Formula, Symmetry, Method, Remark, Density of states within about 0.4 eV of the Fermi level [states/eV per atom]
Sc4IrCuZn2, #166, optB88-vdW, "doubtful: the average over energy may be far from the value at the Fermi level itself, and can even change the other way", 0.668